DFT results

Task: estimate the PET-OMat-S (machine-learned potential) result for neutral nitrogen at an interstitial site in Cu3Sn (P63/mmc) (24-site supercell, μ_Cu at the Cu-rich limit).
Answer: ΔEf 2.12 eV